Q: What does r2SCAN meta-GGA give for SrSi₄O₉ (space group #4)?
A: The energy of formation is -3.1 eV/atom.

Task: estimate the r2SCAN meta-GGA result for rhombohedral erbium oxyfluoride.
Answer: volume 13 Å³/atom

Task: estimate the r²SCAN+rVV10 result for the (1 1 0) LaAsO₃ surface (space group #11).
Answer: semilocal ionisation energy 5.65 eV and semilocal electron affinity 2.51 eV

Task: estimate the r2SCAN meta-GGA result for the (1 0 3) NiPd₃Be₄ surface (space group #123) (NM calculation).
Answer: surface energy 2.0 J/m2